Simulation summary

At the HSE level, N_O near the a-SiO₂/a-InGaZnO₄ interface (in the amorphous InGaZnO₄, 1.3 Å away from interface 1) (remark: one site in one model; a metastable level; the glass itself may hold the carrier; includes a wider rearrangement of the stack; an unsure charge correction; its depth differs with its charge; this method missed its lab check) shows a thermodynamic charge-state transition energy (+7/+6) measured from the valence band top of amorphous InGaZnO₄ of 1.93 eV and a thermodynamic charge-state transition energy (+4/+3) measured from the valence band top of amorphous InGaZnO₄ of 1.70 eV.

According to HSE06-D3(BJ)//r2SCAN+rVV10, the reaction AlCl3(g) → AlCl2* + Cl* (dissociative adsorption; AlCl2 goes to the N atom and Cl to the In atom) at two top atoms that face each other across a trough (bare In and bare N) on clean InN(10-10) (1.61 nm² cell) (remark: r2SCAN+rVV10 missed its lab check on barriers) has a ΔE‡ (from the adsorbed state) of 0.46 eV, a transition-state energy relative to the separated reactants of -3.61 eV and an activation energy of the reverse reaction of 0.54 eV.

At the RPBE//rev-vdW-DF2 level, the surface reaction CH₃CH₂I(ads) → C₂H₅(ads) + I(ads) on Mo(110) precovered with 2.3 ethylcyclopentadienyl groups per nm² (in-plane cell area 1.75 nm²) (remark: not checked against measurements) shows a reaction energy E_rxn, non-interacting separate adsorbates of -1.06 eV.

According to PBEsol + harmonic transition-state theory on rescaled r2SCAN geometries and vibrations, migration of the nitrogen interstitial in RuTi (Pm-3m, #221) (in 1 bar NH₃ + 1 bar H₂, dilute limit assumed, compound phases excluded) (remark: not checked against measurements; beyond the dilute limit, so only a formal value) has a common logarithm of the permeability coefficient in atoms per metre per second at 800 °C of 12.6.